First-principles data

Within PET-MAD, by classical dynamics at 300 K, CaScPd2 in P4/mmm (temperature: 1200) is found to have a linear thermal expansion at 300 K in dynamics under a universal potential of 16.4 10⁻⁶/K.
Within PET-MAD, by classical dynamics at 300 K, cubic MgSi23 in Pm-3n, #223 (temperature: 1200) is found to have a linear thermal expansion at 300 K in dynamics under a universal potential of 7.0 10⁻⁶/K.
Heusler Ni2NbGa in Fm-3m (temperature: 1600) was studied in PET-MAD, by classical dynamics at 300 K, where its linear thermal expansion at 300 K in dynamics under a universal potential equals 13.3 10⁻⁶/K.
Within PET-MAD, by classical dynamics at 300 K, Sc2O in I41/amd (temperature: 1600) is found to have a linear thermal expansion at 300 K in dynamics under a universal potential of 13.1 10⁻⁶/K.